Computed values

optB88-vdW run on Ge1 S2 Zn1 (No. 99) finished: average DOS within approximately ±0.2 eV of the Fermi level = 0.144 states/eV per atom
DFT-PBEsol run on InBNSb (R3m) finished: average DOS within approximately ±0.2 eV of the Fermi level = 0.129 states/eV per atom
DFT (LDA) run on ordered Zr0.5Ti0.5Ge (No. 38), (001) plane strained biaxially by +2% finished: average DOS within approximately ±0.2 eV of the Fermi level = 0.484 states/eV per atom, E_strained − E_unstrained = 9.081 meV per atom, direction-averaged in-plane stress σip (positive for tension) = 4.216 GPa
SCAN run on Hf3 S6 Se2 Ta1, 2D sheet, biaxial in-plane strain ε = +6% finished: average DOS within approximately ±0.2 eV of the Fermi level = 0.396 states/eV per atom
DFT (r2SCAN) run on hcp Rh (No. 194), uniaxially strained by +1% along [0001] finished: average DOS within approximately ±0.2 eV of the Fermi level = 1.641 states/eV per atom, E_strained − E_unstrained = 1.411 meV per atom, uniaxial stress σ (positive in tension) = 2.957 GPa
DFT-PBE run on Al1 Co2 W1 (No. 225) finished: average DOS within approximately ±0.2 eV of the Fermi level = 1.044 states/eV per atom, mean magnitude of the group velocity on the Fermi surface = 2.164 10⁵ m/s, DOS spin polarization near EF = -36.14 %, largest atomic spin magnetic moment = 0.948 Bohr magnetons
revPBE run on Ag2 Au1 Ir1 Lu4 (No. 166) finished: average DOS within approximately ±0.2 eV of the Fermi level = 0.601 states/eV per atom
LAK run on B2 C2 In1 Na1 (No. 164), at 3 GPa finished: average DOS within approximately ±0.2 eV of the Fermi level = 0.170 states/eV per atom
DFT-PBEsol run on C54 TiSi2, at 12 GPa finished: average DOS within approximately ±0.2 eV of the Fermi level = 0.343 states/eV per atom
vdW-DF-cx run on ordered W0.5Mo0.5N (No. 156), (0001) plane strained biaxially by +1% finished: average DOS within approximately ±0.2 eV of the Fermi level = 0.337 states/eV per atom
DFT-PBEsol run on Mo1 Re1 S4 (No. 187), at 6 GPa finished: average DOS within approximately ±0.2 eV of the Fermi level = 0.537 states/eV per atom
DFT (r2SCAN) run on MnP-type NiSi (Pnma), at 20 GPa finished: average DOS within approximately ±0.2 eV of the Fermi level = 0.215 states/eV per atom